DFT results

Ba2ZrPbO6 (space group I4/m), N substituting for O (4-fold site), 8.33% N / vdW-DF-C09 / total spin magnetic moment of the cell: 1 Bohr magnetons / max. atomic spin moment ms: 0.708 Bohr magnetons
Al₄PAs₃ (space group #25), neutral phosphorus monovacancy, 32-atom cell / GGA-PBE / total spin magnetic moment of the cell: 0.990 Bohr magnetons / max. atomic spin moment ms: 0.079 Bohr magnetons